Simulation summary

RbNaH2 [Amm2] by GGA-PBEsol (remark: doubtful: the cell and its end members may not have kept one structure) -> energy of mixing ΔE_mix (reference states: NaH and RbH, both in space group P63/mmc) 46.92 meV per atom